Computed values

Rb3La2YSe6 (C2/m, #12) by r2SCAN+rVV10 → m_e* 0.62 m0
Mg6CoGa2 (Imm2, #44) by r2SCAN → formation enthalpy -0.06 eV per atom
KIn2GaBr4 (P2/m, #10) by r2SCAN+rVV10 → calculated VBM–CBM gap 1.69 eV
Pd3Cu2Al (Cmmm, #65) by r2SCAN → absorption cross section per particle volume (C_abs/V) for a small sphere immersed in water, 400 to 700 nm 22 μm²/μm³, absorption cross section per particle volume (C_abs/V) for a small sphere immersed in water, 700 to 1350 nm 4.9 μm²/μm³